Computed values

wurtzite aluminum antimonide by HSE -> computed smallest direct gap 1.557 eV; vs experiment: AlSb (zincblende, F-43m): smallest direct gap 2.32 eV (77 K, optical)
Ge₅SiN₈ (R3̄m), [11̄00] axis strained by -3.6%, remaining dimensions unchanged by LDA -> computed smallest direct gap 1.998 eV